Compound	Space group	Case	Method	Remark	Result
aqueous [Cu(C5H7O2)(H2O)4]⁺	-	octahedral, doublet, ligand bound by 2 carbonyl O; ligand, in any protonation state: acetylacetonate	ωB97M-V/SMD//B3LYP-D4 with no outer waters	-	Wiberg bond order from Cu to the ligand's carbonyl O 0.25; smallest Cu–O(water) Wiberg bond index (WBI) 0.06; WBI_max(Cu–OH₂) 0.15
amorphous InGaZnO4 of low density (5.53 g/cm³)	-	Ga atom (neighbours O at 1.80, 1.82 and 1.85 Å; nearest metal In at 2.99 Å; 2.03 Å from the defect) at an O vacancy (charge +1; the missing O was bonded to 3 In and 1 Ga; nearest metals In at 1.7 Å, Ga at 2.0 Å, In at 2.5 Å, In at 2.5 Å and Zn at 3.3 Å)	DFT (r2SCAN)	not checked against measurements; a learned potential made the glass; this method's Ga and In couplings were 30 to 70% too small in two measured radicals; the isotropic part lacks core polarization; this form is never the stable one in HSE06	isotropic ⁶⁹Ga hyperfine interaction A_iso 670 MHz; principal value of A(⁶⁹Ga) with the smallest magnitude 625 MHz; principal ⁶⁹Ga hyperfine coupling constant of intermediate magnitude 629 MHz; ⁶⁹Ga hyperfine principal value (largest in magnitude) 757 MHz
the aqueous cleavage of the Ge-F bond of [GeF4-F]⁻ by OH⁻	-	3 further explicit waters, etchant at 1 mol/L, associative path	ωB97M-V/SMD//B3LYP-D4	this method missed its lab check; continuum solvation is poor at so high a charge	Gibbs free energy of activation ΔG‡ at 25 °C for the greatest climb from the reactants or any previously reached minimum 61.4 kJ/mol; decadic logarithm of the Eyring–Polanyi rate per bond in s⁻¹ at 25 °C with etchant at 1 mol dm⁻³ 2.0
orthorhombic silicon carbodiimide nitride	Aea2	Al_C	G₀W₀@r2SCAN + r2SCAN relaxation energies	the host's gap may be too narrow; not converged with the cell's size; not checked against measurements	acceptor ionization energy (-/0) 2.71 eV
single Ru adatom on Ta(110) with Al in a quarter of its top layer	-	-	r2SCAN+rVV10	the added element's arrangement is assumed	nearest Ta neighbor distance in the transition-state geometry of the most favorable hop 2.33 Å; adatom height at the transition state of the easiest hop, relative to the clean surface's outermost atom 1.62 Å; net Bader charge at the saddle point of the lowest-energy hopping path -1.34 e; magnitude of the adatom's Hirshfeld spin moment at the transition state of the lowest-barrier hop 0.00 μ_B
H-transfer step from adsorbed CH3CH2CHC to the Ru(10-15) surface, CH3CH2CHC* → CH3CHCHC* + H*	-	-	optB88-vdW//rev-vdW-DF2	the same calculation in rev-vdW-DF2 missed its lab check	activation energy from the adsorbed reactant 0.16 eV
cubic ruthenium monoaluminide	Pm-3m	Nb_Ru at the (112) APB, 1/2[11-1] shift, after a sideways translation away from the ideal geometry	PBEsol on r2SCAN geometries	not checked against measurements	segregation energy at the site closest to the fault plane (negative = bound) -1.011 eV
the gas-phase protolysis TiF4 + (CH3)2NNH2 → Ti(CH3N(CH3)NH)F3 + HF	-	-	transition-state theory with Eckart tunneling on PBE0-D3(BJ)//ωB97X-D3(BJ)	the same calculation in ωB97M-V missed its lab check on rates	log10 rate constant (cm3 molecule-1 s-1, 100 °C, high-P limit) -18.2; log10 rate constant (cm3 molecule-1 s-1, 200 °C, high-P limit) -17.5; log10 rate constant (cm3 molecule-1 s-1, 300 °C, high-P limit) -16.9; log10 rate constant (cm3 molecule-1 s-1, 400 °C, high-P limit) -16.5